{"compound": "orthorhombic Rh5BaSi3", "space_group": "Cmcm", "method": "DFT (r2SCAN)", "mean Bader effective charge Q_B of Ba [e]": 1.29, "mean Bader effective charge Q_B of Rh [e]": -0.65, "mean Bader effective charge Q_B of Si [e]": 0.65}
{"compound": "trigonal Mo2HfO8", "space_group": "P-3m1", "method": "GW (G0W0 from r2SCAN)", "calculated band gap [eV]": 5.60}